Task: estimate the r²SCAN+rVV10 result for tetragonal (P42/nmc) Hf0.5Zr0.5O2 with Al on 3.12% of the cation sites, Sc on 3.12% of the cation sites and compensating vacancies on 1.56% of the O sites (stress-free, one quasi-random Hf15Zr15AlScO63 cell).
Answer: average length of bonds to Sc 2.162 Å